First-principles data

Calculations on the (10-10) surface of Sc3PtZn3Si2 (P-62m) (16.9 Å film) with HSE12s (remark: doubtful: it includes the strain energy of another functional's geometry) yield a surface energy of 1.6 J/m². With r2SCAN+SOC, we obtain for the Pd6Sb2P(10-10) surface (No. 189) (film thickness 18.0 Å) (remark: doubtful: it includes the strain energy of another functional's geometry) a surface energy of 0.7 J/m².